{"formula": "multilayer WSe2 with 4 layers in AbA/BcB/CaC/BcB registry", "case": "sites lettered from the bottom, anions in capitals", "xc": "rev-vdW-DF2", "remark": "not checked against measurements", "lattice parameter fixed to that of the isolated monolayer [Å]": 3.299, "E_b per interface [meV/Å²]": 22.45, "electrostatic potential jump from the vacuum below to the vacuum above [mV]": -53.6, "2D polarization P_z (+z upward, normal to the layers) [pC/m]": -0.475}